Calculated properties

r2SCAN+rVV10//rev-vdW-DF2 gives an adlayer of CH3CH(CH2)CH3 on Al-terminated D023-ZrAl3(110) (slab cell with a surface area of 1.47 nm²) (remark: not checked against measurements; the surface itself rearranges; may be far too high, as forms that rebuild the surface were set aside) an adsorbate formation energy averaged over the layer, 6.1 nm⁻², with chemical potentials set by CH4(g) and H2(g) of 3.20 eV.
rev-vdW-DF2 predicts that the NH-covered Al/Cu-terminated θ-CuAl2(101) surface (slab cell with a surface area of 1.41 nm²) (remark: not checked against measurements; the surface itself rearranges) has an adsorbate formation energy averaged over the layer, 10.7 nm⁻², with chemical potentials set by NH3(g) and H2(g) of -0.76 eV and an adsorbate formation energy averaged over the layer, 12.8 nm⁻², with chemical potentials set by NH3(g) and H2(g) of -0.73 eV.
rev-vdW-DF2 gives an adlayer of Al(CH3) on Rh(100) (1.16 nm² cell) (remark: not checked against measurements; the surface itself rearranges; a forced packing, past saturation) an average formation energy per adsorbed species at 13.8 per square nanometre, referred to solid aluminum and the gases CH4 and H2 of -0.27 eV.